Calculated properties

- Y₂PtZn₅ in P2₁/m: r²SCAN N(E) within ~0.4 eV of EF 0.463 states/eV per atom
- Y₂CuGa in P4/mmm, point defect Li_Ga, substituted fraction x = 1/8: r²SCAN N(E) within ~0.4 eV of EF 0.666 states/eV per atom
- RuCu₂O₅ in C2/m, point defect Cu_Ru×, calculated in a cell of 32 atoms: r²SCAN N(E) within ~0.4 eV of EF 0.550 states/eV per atom
- Pt₂Sn in I4/mmm: HSE06 N(E) within ~0.4 eV of EF 0.290 states/eV per atom
- Pd₂In₃ in P3̄m1, point defect Hf_Pd, substituted fraction x = 1/12: r²SCAN N(E) within ~0.4 eV of EF 0.325 states/eV per atom
- Sr₂Au₃Ga in Pmm2, point defect V_Au× (next to 1 Au and 2 Ga), calculated in a cell of 24 atoms: mBEEF N(E) within ~0.4 eV of EF 0.498 states/eV per atom
- L12 AgCu3 in Pm-3m: r²SCAN N(E) within ~0.4 eV of EF 0.295 states/eV per atom
- Ta₂Nb₄CN₅ in P6̄m2, point defect V_C×, calculated in a cell of 48 atoms: HSE06 N(E) within ~0.4 eV of EF 0.173 states/eV per atom
- Ti₃TaN in Pm3̄m: LDA N(E) within ~0.4 eV of EF 0.688 states/eV per atom
- Y₄AuAl₃ in P4/mmm: PBEsol N(E) within ~0.4 eV of EF 0.596 states/eV per atom
- ZnIn₄Ga₅ in P1: PBEsol N(E) within ~0.4 eV of EF 0.394 states/eV per atom
- MgLa₂YN in P4/mmm, point defect V_La×, calculated in a cell of 30 atoms: r²SCAN N(E) within ~0.4 eV of EF 0.746 states/eV per atom
- Ru4GeSi3 in P4/mmm: r²SCAN N(E) within ~0.4 eV of EF 0.141 states/eV per atom
- Y₅InGa₂ in Fmmm: HSE06 N(E) within ~0.4 eV of EF 0.635 states/eV per atom
- V₆IrNi in Pm3̄, point defect Ru_Ir, substituted fraction x = 1/4: r2SCAN+rVV10 N(E) within ~0.4 eV of EF 0.921 states/eV per atom
- Ga₆N₃P₂As in Pm: LDA N(E) within ~0.4 eV of EF 0.038 states/eV per atom
- V₆IrAu in Pm3̄, point defect Au_V×, calculated in a cell of 32 atoms: r2SCAN+SOC N(E) within ~0.4 eV of EF 0.973 states/eV per atom
- Ti₂SiMoC₄ in P3m1, point defect Sb_Si (site 1 of 2), substituted fraction x = 1/6: r2SCAN+rVV10 N(E) within ~0.4 eV of EF 0.382 states/eV per atom
- SrCa4Ag2 in P21/m: LDA N(E) within ~0.4 eV of EF 0.873 states/eV per atom
- Hf₆SiBi₂ in P31m, point defect V_Bi×, calculated in a cell of 27 atoms: HSE06 N(E) within ~0.4 eV of EF 0.418 states/eV per atom
- BaIrIn₄ in Pmma: mBEEF N(E) within ~0.4 eV of EF 0.360 states/eV per atom
- RuCo₂Al₃ in P4/mmm, point defect Mn_Ru, substituted fraction x = 1/4: r²SCAN (remark: doubtful) N(E) within ~0.4 eV of EF 0.327 states/eV per atom, DOS spin polarization near EF -9.85 %, M_tot per cell 3.371 μB, largest on-site spin moment 3.280 μB
- AgSbS3 in C2/m: AM05 N(E) within ~0.4 eV of EF 0.415 states/eV per atom
- Zr₂PtSi₂ in C2/m, point defect Hf_Zr, substituted fraction x = 1/14: BEEF-vdW N(E) within ~0.4 eV of EF 0.552 states/eV per atom
- L12 FePd3 in Pm-3m, Au substituting for Fe, 1 in 8: MS-B86bl N(E) within ~0.4 eV of EF 0.787 states/eV per atom, DOS spin polarization near EF -34.73 %, M_tot per cell 31.05 μB, largest on-site spin moment 3.428 μB
- γ-TiAl, point defect Rh_Ti, 25% Rh substitution: r²SCAN N(E) within ~0.4 eV of EF 0.727 states/eV per atom
- Nb₂N₃ in Pnma: GAM N(E) within ~0.4 eV of EF 0.304 states/eV per atom
- ScCuSnSe₂Te in Cmcm: PBEsol N(E) within ~0.4 eV of EF 0.138 states/eV per atom
- MgY4Ga3 in P4/mmm: OFR2 N(E) within ~0.4 eV of EF 0.557 states/eV per atom
- La₂Pt₄Al₃Sn in P4̄m2, point defect Zn_Al (4-fold site), 16.7% Zn substitution: LDA N(E) within ~0.4 eV of EF 0.585 states/eV per atom
- Rh₂PtSn in P4/mmm, point defect Rh_Sn×, calculated in a cell of 32 atoms: PBEsol N(E) within ~0.4 eV of EF 0.952 states/eV per atom
- Pd₃Ag in Cmmm, point defect Zn_Pd (next to 4 Ag and 8 Pd), substituted fraction x = 1/27: PBEsol N(E) within ~0.4 eV of EF 1.002 states/eV per atom